Nd2MgNiO6 (R-3) (temperature: 300) was studied in HSE06, where its lattice thermal conductivity in its best direction at 300 K by the Boltzmann equation in HSE06 equals 2.57 W/(m K), its mean lattice thermal conductivity with one isotope of each element at 300 K by the Boltzmann equation in HSE06 equals 2.38 W/(m K), its share of the heat-carrying phonons' scattering that is by four-phonon collisions at 300 K by the Boltzmann equation in HSE06 equals 22.2 %, its free path beyond which half of the heat is carried at 300 K by the Boltzmann equation in HSE06 equals 2.7 nm, its lattice thermal conductivity along a at 300 K by the Boltzmann equation in HSE06 equals 2.22 W/(m K) and its lattice thermal conductivity along b at 300 K by the Boltzmann equation in HSE06 equals 2.22 W/(m K).
Within HSE06, SrGa2As2 (P2/m) is found to have a calculated least direct gap of 0.87 eV.
The (01-12) surface of HgSn2As2 (R-3m) was studied in r²SCAN+rVV10, where its work function equals 4.55 eV.
La3InTe6 (P-1) was studied in r²SCAN, of the electrons alone, at long wavelengths, where its birefringence equals 0.419 and its refractive index equals 3.265.
Na2Cu5Si4O14 (P-1) was studied in r²SCAN+U, where its free path beyond which half of the heat is carried at 300 K by the Boltzmann equation in r2SCAN+U equals 47.3 nm and its share of the heat-carrying phonons' scattering that is by four-phonon collisions at 300 K by the Boltzmann equation in r2SCAN+U equals 11.0 %.
Within r2SCAN, double perovskite La2ZnTiO6 is found to have a formation energy of -3.27 eV/atom.
Within r2SCAN, Ba2CaC6O6N6 (R-3) is found to have a bulk modulus of 59 GPa.
Within G₀W₀@r²SCAN, Ta3Pd2 (I4/mmm) is found to have a lifetime of electrons at 2 eV by G0W0 of 7.6 fs, an inelastic mean free path of electrons at 2 eV by G0W0 of 2.8 nm, an inelastic mean free path of electrons at 5 eV by G0W0 of 0.5 nm, a lifetime of holes at 2 eV by G0W0 of 6.0 fs and an inelastic mean free path of holes at 2 eV by G0W0 of 1.2 nm.
Ca2Si5N8 (Cc) was studied in r2SCAN, where its lattice thermal conductivity in r2SCAN at 300 K in the best direction equals 7.54 W/(m K).
CuMg3O4 (I4/mcm) was studied in r2SCAN, where its largest atomic moment equals 0.55 μB, its magnetisation equals 0.00 T and its lead of parallel spins over the best other order equals -64 meV per magnetic atom.
The (11-23) surface of Mn2Fe5Al (R-3m) was studied in r2SCAN (remark: perhaps lowered by a distortion), where its surface energy equals 1.98 J/m2.
Y3HgTe2 (Immm) was studied in anisotropic Eliashberg theory in PBEsol, where its superconducting temperature by anisotropic Eliashberg theory equals 0.0 K.